First-principles data

1. Tb3As2S (Immm), (105) surface: r²SCAN+rVV10 work function 3.08 eV
2. NiY2P2 (P63/mmc, No. 194): r2SCAN meta-GGA magnetic moment 0.00 μB per atom